First-principles data

crystal & space group & case & theory & remark & result \\
\hline
bare RuAl(110) surface & - & surface Al atom (bonded to 6 Ru and 4 Al, and to O of the adsorbate; 0.2 Å below the adsorbate-free surface's top heavy atom) beside intact adsorbed WOCl4, coverage 1.00 per nm² & r2SCAN ΔSCF on r2SCAN+rVV10 geometries & its lab check passed, but had no case like this; at best metastable, as a reacted form is lower & core-level Al 2p3/2 binding-energy shift (relative to the substrate's own line) 0.44 eV; initial-state part of the Al 2p3/2 shift (relative to the substrate's own line) 0.47 eV; final-state (screening) part of the Al 2p3/2 shift (relative to the substrate's own line) -0.03 eV \\
Ge & Fd-3m & recoiling Ge atom, bonded to 4 Ge, 144-atom cell at 0 K, kicked along [0.69 1 -0.38], 54° from pointing at a bonded neighbour, on a line that passes 1.3 Å from the Ge atom 4.5 Å ahead, one trajectory after a recoil of 27.1 eV & PBEsol on r2SCAN geometries & not checked against measurements; may depend on the cell's size, as an interstitial ended nearer an image of its vacancy & energy stored in the relaxed damage 4.66 eV \\
I-covered Al(111) (0.9 I atoms per nm² on the terrace) & - & etch step *AlI2 + *I → AlI3(g) (the Al is an adatom, and takes I from the terrace), 1.10 nm² cell & r2SCAN+rVV10 & not checked against measurements; a higher saddle may lie on the way & activation barrier 0.03 eV; reverse barrier (from the adsorbed products) 0.27 eV; overall barrier (largest rise from any state to a later one, desorption included) 1.72 eV \\
adsorbed CO on Al/Ni-terminated NiAl(110) & - & - & RPBE//rev-vdW-DF2 & the same calculation in rev-vdW-DF2 missed its lab check & adsorption energy (negative if bound) -0.92 eV; formation energy (against CH4(g), H2O(g) and H2(g)) 1.79 eV \\
the aqueous cleavage of the Sn-O bond of Sn(OH)3-OSn(OH)2CH3 (a cluster model of a tin-oxo resist) by HF with H3O⁺ & - & 3 further explicit waters, etchant at 1 mol/L, its parts already together, a path on which the metal first binds the new group & B3LYP-D4/C-PCM & this method missed its lab check; the metal has fewer neighbors than in many solids, so may react far more easily than its film; the metal may hold too few waters; ωB97M-V's barriers on metals are below measured ones; forms with a further bridge, which can be much lower, were left out & Gibbs energy rise at 25 °C (between the two points that set ωB97M-V's barrier) 41.8 kJ/mol \\
ionizing electron–SiCl(NH$_2$)$_2$ collision producing SiCl(NH$_2$) + NH$_2$⁺ + 2e in the gas phase & - & - & r2SCAN-D4//ωB97X-D3(BJ) & not checked against measurements & thermochemical threshold energy at 0 K 13.71 eV \\
densified amorphous SiO2 & - & one H2 molecule, at one cell's lowest site, centred 2.76 Å from the nearest atom of the undisturbed glass, closest contact H to O 2.47 Å & rev-vdW-DF2 on r2SCAN+rVV10 geometries & not checked against measurements; the glass is a bond-switching model & solution energy (from the free gas, negative if bound) -0.07 eV \\
a free-standing (001) film of 7 cation layers cut from monoclinic (P21/c) HfO2 & - & bare & HSE06 on r2SCAN+rVV10 geometries & not checked against measurements; the k-mesh can miss a band edge & electron affinity (from the bulk band edge, mean of both faces) 2.83 eV \\
amorphous InGaZnO$_4$ with 6.9 OH/nm² & - & reaction O-H* + O-AlCl2* → (O)2AlCl* + HCl (later ligand exchange; following O-H* + AlCl3 → O-AlCl2* + HCl; the grafted Al is bonded to one O and one OH of the surface), 1.16 nm² cell & r2SCAN+rVV10 & this method missed its lab check on barriers; may be largely strain; one patch of a glass that a learned potential made; the products lie above the transition state; the saddle covers only part of the step & activation barrier 1.02 eV \\
O-doped wurtzite Al$_{0.83}$Sc$_{0.17}$N with O on 12.5% of anion sites and charge-compensating vacancies on 4.17% of cation sites & - & stress-free, one quasi-random Al38Sc8N42O6 cell & r2SCAN meta-GGA & the same calculation in r2SCAN+rVV10 missed its lab check & electromechanical coupling kt² 14.6 % \\
amorphous In-Ga-Zn oxide (In:Ga:Zn = 1:1:4) & - & O atom (bonded to 1 Ga and 3 Zn; 2.92 Å from the defect) at an O vacancy (charge 0; the missing O was bonded to 2 Ga and 1 Zn; nearest metals Ga at 1.4 Å, Ga at 1.6 Å, Zn at 1.7 Å, Ga at 3.1 Å and Ga at 3.5 Å) & HSE06 on r2SCAN geometries & such values missed their lab check; a learned potential made the glass & quadrupole coupling C_Q of ¹⁷O -2.70 MHz \\
an O vacancy near the interface of SiO2 on the polar faces of 4H-SiC & - & 3.4 Å into the amorphous SiO2 from interface 1, the Si face, (0001), of 4H-SiC against SiO2, at a site bonded to 2 Si & HSE06 hybrid DFT & one site in one model; this method missed its lab check & isotropic Si-29 hyperfine coupling of the atom with the most spin (charge state +1) -1115.5 MHz \\
bare Cu(111) & - & reaction BuSH → SBu* + H* (by S-H scission; BuSH = butanethiol), 0.88 nm² cell & r2SCAN+rVV10 & - & S-H distance at the transition state (a bond that the reaction breaks) 1.67 Å; lower bound on the transition state's imaginary frequency 911 cm-1; zero-point correction to the transition-state energy (relative to the separated reactants) -0.14 eV \\
SnTi$_2$C MAX phase & - & averaged over orientations, single crystal with fully diffuse surfaces & RPBE + a Boltzmann size-effect model & not checked against measurements; its bulk resistivity comes from a calculation that missed its lab check & square-wire resistivity at 295 K (5 nm wide) 53.8 μΩ cm; square-wire resistivity at 295 K (10 nm wide) 35.6 μΩ cm; square-wire resistivity at 295 K (20 nm wide) 26.5 μΩ cm; square-wire resistivity at 295 K (50 nm wide) 21.4 μΩ cm \\
Al$_3$NiY & Pnma & r2SCAN structure, axes b < a < c & HSE06 + Boltzmann transport with a constant mean free path & not checked against measurements & transverse orbital magnetoresistance Δρ/ρ (averaged over three axes, with field times mean free path at 100 T nm) 2.0 %; transverse orbital magnetoresistance Δρ/ρ (averaged over three axes, with field times mean free path at 1000 T nm) 44 %; longitudinal orbital magnetoresistance Δρ/ρ (averaged over three axes, with field times mean free path at 100 T nm) 0.66 %; longitudinal orbital magnetoresistance Δρ/ρ (averaged over three axes, with field times mean free path at 1000 T nm) 12 % \\
orthorhombic NiSi & Pnma & zirconium–vacancy pair moving on the nickel sublattice, path: the lowest for long-range travel along one line & GGA-PBEsol & a rival form or path lies close; not checked against measurements & migration barrier at a hydrostatic volume change of -1.5% 2.327 eV; migration barrier at a hydrostatic volume change of +1.5% 2.092 eV; migration barrier at -2% biaxial strain in the (001) plane 2.602 eV; migration barrier at +2% biaxial strain in the (001) plane 1.840 eV; migration barrier at -1% strain under uniaxial stress along [100] 2.394 eV; migration barrier at +1% strain under uniaxial stress along [100] 2.055 eV \\